Crystal	Symmetry	System	Theory	Remark	Result
YAG (Y3Al5O12)	Ia-3d	Hf on Y's site	DD-RSH-CAM	further charges may be stable	ε(+/0) − E_v 6.68 eV; E_c − ε(+/0) 1.47 eV; ε(0/−) − E_v 7.71 eV; E_c − ε(0/−) 0.43 eV
AlN	-	In migration by the interstitial mechanism, wurtzite, charge +1	DFT-r2SCAN	r2SCAN's barrier changed by +0.47 eV from the smaller supercell to the larger, so it may not be converged in the cell's size; this method missed its lab check	ΔE_m for migration in the (0 0 1) plane 0.49 eV
(10-10) NbFeB surface	P-62m, #189	top layer Fe, then NbFeB	DFT-r2SCAN	-	workfunction 4.08 eV
Si₂Se	Cmcm, #63	As_Se	r²SCAN+rVV10 with HSE06 band edges	-	number of singly occupied orbitals in the 0 charge state 1; number of singly occupied orbitals in the -1 charge state 0.00